Task: estimate the PBEsol result for the band of the free N-H stretch of hydrogen-bonded NH2 bonded to Hf and Si (one mode per cell) at the reacting site after the step N-HfCl2(NH2)* + NH3 → N-HfCl(NH2)2* + HCl (earlier: HfCl4 binds at N-H and loses Cl as HCl, then NH3 replaces the grafted group's Cl with NH2, releasing HCl) on β-Si3N4(0001) with surface densities of 6.0 nm⁻² for NH2 and 6.0 nm⁻² for NH (1.5 nm² supercell) (remark: the product may have lower forms).
Answer: avg. bond length (stretching bonds) 1.029 Å

Q: What does PBE0-D3(BJ)//ωB97X-D3(BJ) give for the gas-phase oxidative addition Ru(cod)(CO)2 + SiH2Cl2 → Ru(SiH2Cl)(cod)Cl(CO)2 (cod: 1,5-cyclooctadiene) (remark: the same calculation in ωB97M-V missed its lab check on transition metals' reaction enthalpies)?
A: The reaction enthalpy ΔH_r (298 K) is -99.5 kJ/mol.

Task: estimate the DD-r²SCAN result for P on Si's site next to a vacancy of C in 4H-SiC (P63mc) (on the hexagonal site of Si and the quasi-cubic site of C, net spin 0 μB at charge +3 and 1 μB at charge +2, in a metastable form at charge +2) (remark: the pair isn't bound at some charges).
Answer: charge-state transition level (3+/2+) referenced to the VBM 0.73 eV and charge-state transition level (3+/2+) under the CBM 2.78 eV

Q: What does r²SCAN-D4/SMD//B3LYP-D4 give for the aqueous cleavage of the Zr-O bond of Zr(OH)3-OZr(OH)3 (a cluster model of ZrO2) by water (1 further explicit water, in pure water, hydrolysis) (remark: this method missed its lab check; the change with temperature is unreliable; the metal has fewer neighbors than in many solids, so may react far more easily than its film; the metal may hold too few waters; ωB97M-V's barriers on metals are below measured ones; forms with a further bridge, which can be much lower, were left out)?
A: The log10 of the Eyring rate constant per bond (s⁻¹) in pure water at 80 °C is 5.5 and the log10 of the Eyring rate constant per bond (s⁻¹) in pure water at 160 °C is 6.9.

Task: estimate the r²SCAN+rVV10 result for a surface F atom (bonded to 2 Hf, and to Hf of the adsorbate; level with the adsorbate-free surface's top heavy atom) beside intact adsorbed HfCp(NMe2)3 on fluorinated m-HfO2(001) with 7.6 bridging F/nm² (surface coverage 0.95 nm⁻²) (remark: one of several forms of this termination; the surface is metastable, as it has a lower form).
Answer: smallest bonded F–Hf distance 2.14 Å, maximum F–Hf bond length 2.16 Å and F(surface)-Hf(adsorbate) bond distance 2.41 Å

Task: estimate the PBEsol ΔSCF on r²SCAN+rVV10 geometries result for an S atom (in F3S, which has no bond to the surface; bonded to 3 F) of reacted SF6 (split into F3S (with no bond to the surface), 2 × F (on In) and F (on P)) on bare InP(110) surface (surface coverage 0.68 nm⁻²) (remark: its lab check passed, but had no case like this; other products may be lower; less sure, as electrons probably drifted into a level that the hole pulls down; a charge-transfer final state, so the main line may lie higher; functionals disagree widely).
Answer: S 2p3/2 core-level binding energy (CLBE, from the surface's pre-adsorption vacuum level, aligned to one measured peak) 174.11 eV

Task: estimate the HISS result for an O vacancy with added N near the interface of monoclinic HfO2(001) on amorphous SiO2 (at a depth of 0.8 Å in monoclinic HfO2 from interface 2) (remark: one site in one model; a metastable level in HSE06; the same calculation in HSE06 missed its lab check).
Answer: (+1/0) charge transition level above the VBM of monoclinic HfO2 3.07 eV and (0/-1) charge transition level above the VBM of monoclinic HfO2 3.25 eV

Task: estimate the HSE06 result for the point defect Pt_{i} in bixbyite yttria (most stable configuration on the diffusion path) (remark: not checked against measurements).
Answer: lowest principal value of the force dipole tensor at defect charge q = 0 (positive when it dilates the crystal) 15.5 eV, intermediate eigenvalue of the elastic dipole tensor in charge state 0 (positive for lattice expansion) 21.0 eV and largest eigenvalue of the defect force-dipole tensor at charge 0 (positive when the defect expands the lattice) 24.0 eV

Task: estimate the PBEsol on HSE06 geometries result for the point defect Y_{Ge} in germanium (Ge) (experimental lattice constants, 0 charge state, S = 1/2, approximate C_3v symmetry) (remark: this charge is never the stable one; probably depends on the cell's size; sensitive to the k-mesh).
Answer: sum of Ge atomic spin populations 0.98 electrons and sum of Y atomic spin populations 0.01 electrons

Q: What does r2SCAN give for a Zn atom (bonded to 4 O; 3.64 Å from the defect) at interstitial H (charge -1; as a hydroxyl; nearest metals Zn at 2.4 Å, Zn at 2.4 Å, Zn at 2.6 Å, Zn at 2.8 Å and In at 2.9 Å) in amorphous ternary oxide containing indium and zinc in a mole ratio of 1 to 5 (remark: such values missed their lab check; a learned potential made the glass; it may ionize in a larger cell; metals trap two of the electrons, and in HSE06 such forms are almost never as stable as charge +1)?
A: The ⁶⁷Zn quadrupolar coupling constant C_Q is -15.4 MHz and the η (EFG) is 0.78.

Q: What does r²SCAN ΔSCF on r²SCAN+rVV10 geometries give for a Si atom (in I2Si; bonded to 2 I, and to Co and Si of the surface) of reacted SiI4 (split into I2Si (on Co and Si) and 2 × I (on Co and Si)) on bare CoSi2(111), ending in a Si-Co-Si trilayer (coverage 0.91 per nm²) (remark: not checked against measurements; other products may be lower)?
A: The Si 2p3/2 BE shift from Si with 4 bonded I neighbors in SiI4 vapor (WF of the adsorbate-free surface added) is -3.38 eV, the silicon 2p3/2 chemical shift (initial-state part, relative to silicon bonded to 4 I in SiI4 vapour, after adding the work function of the surface without adsorbates) is -0.73 eV and the final-state (FS) term of the Si 2p3/2 CLS (ref. Si bound to 4 I in SiI4 gas, adsorbate-free surface WF added) is -2.65 eV.

Q: What does r2SCAN give for the Bi_{Si}–Pt_{Si} center in silicon (Si) (ground-state structure at each charge state q) (remark: the spin is unsure)?
A: The charge-state transition level (+/0) referenced to the VBM is 0.33 eV, the ∂(ε(+1/0) − E_VBM)/∂P is -2 meV/GPa and the pressure coefficient of E_C − ε(+1/0) is -16 meV/GPa.